{"compound": "Zn₂InAsSe₂", "space_group": "#31", "method": "r2SCAN+rVV10", "atomic volume [Å^3/atom]": 24.3}
{"compound": "MgPtSi", "space_group": "#62", "method": "r2SCAN", "total magnetic moment per atom [μ_B/atom]": 0.00}
{"compound": "YCo4B2C", "space_group": "Cmmm", "method": "r2SCAN", "maximum local moment m_max [μ_B]": 1.73, "μ_0M_s [T]": 0.00, "magnitude of the spin polarization at the Fermi level [%]": 0.00, "energy change from FM to the most stable non-FM ordering [meV per magnetic atom]": -16}
{"compound": "Ti₃C₂Sb₂", "space_group": "#166", "method": "r2SCAN", "bulk modulus B [GPa]": 66}
{"compound": "Hg₃Te₂F₂", "space_group": "#199", "method": "r2SCAN+rVV10", "total magnetic moment per atom [μ_B/atom]": 0.00}
{"compound": "Lu₂BiO₂", "space_group": "#38", "method": "r2SCAN+rVV10", "atomic volume [Å^3/atom]": 19.8}
{"compound": "Hf₅NbC₆", "space_group": "#164", "method": "r2SCAN", "elastic shear modulus [GPa]": 202, "Young's modulus [GPa]": 480}
{"compound": "Mn₅Ti(PO₄)₆", "space_group": "#1", "method": "r2SCAN+U", "remark": "the magnetic order is undecided", "total magnetic moment per atom [μ_B/atom]": 0.36}
{"compound": "Zr12Ni13Si11", "space_group": "Pm", "method": "r2SCAN", "bulk modulus B [GPa]": 172}
{"compound": "YSnSb4Te4", "space_group": "R-3m", "system": "(0001) surface", "method": "r2SCAN", "workfunction [eV]": 5.54}
{"compound": "BaTa₁₀S₄", "space_group": "#123", "method": "r2SCAN", "total magnetic moment per atom [μ_B/atom]": 0.00}
{"compound": "(21-31) Ta₆CN₂ surface", "space_group": "#162", "method": "r2SCAN", "γ_surf [J/m^2]": 3.00}